First-principles data

formula & space group & system & theory & result \\
\hline
AlPtW6 & Pm-3, No. 200 & - & DFT-PBEsol & DOS near EF (about ±0.2 eV) 0.426 states/eV per atom; isotropic shear modulus μ (Hill approximation) 148.7 GPa; VRH Young's modulus 382.2 GPa; single-crystal elastic constant C11 596.8 GPa; single-crystal elastic constant C12 147.2 GPa; single-crystal elastic constant C44 112.1 GPa \\
Au3Sb2Sn & I4/mmm, No. 139 & - & DFT (LDA) & DOS near EF (about ±0.2 eV) 0.423 states/eV per atom \\
AuHfPt2 & P4/mmm, No. 123 & using the HfPt2Ni cell parameters & DFT-HSE06 & DOS near EF (about ±0.2 eV) 0.707 states/eV per atom; Fermi-surface average of vF 2.892 10⁵ m/s \\
TaAl5 & Amm2 & - & DFT-HSE06 & DOS near EF (about ±0.2 eV) 0.317 states/eV per atom \\
GeInTe2 & R-3m, No. 166 & uniaxial strain ∥ [1-100]: -1% & r2SCAN+SOC & DOS near EF (about ±0.2 eV) 0.380 states/eV per atom; Fermi-surface average of vF 7.630 10⁵ m/s; energy relative to the unstrained structure 0.432 meV atom⁻¹; uniaxial stress (tension positive) -0.507 GPa \\
CuPtW & P4/nmm, No. 129 & -1% (110) biaxial strain & HISS+SOC & DOS near EF (about ±0.2 eV) 0.283 states/eV per atom; energy relative to the unstrained structure 2.331 meV atom⁻¹; mean in-plane normal stress in the tension-positive convention -2.726 GPa \\
GeNb2 & P-62m, No. 189 & - & r2SCAN+SOC & DOS near EF (about ±0.2 eV) 0.898 states/eV per atom \\
HfAuCu4 & F-43m & +1% biaxial strain in the (001) plane & DFT-HSE06 & DOS near EF (about ±0.2 eV) 0.388 states/eV per atom; energy relative to the unstrained structure 2.160 meV atom⁻¹; mean in-plane normal stress in the tension-positive convention 2.474 GPa \\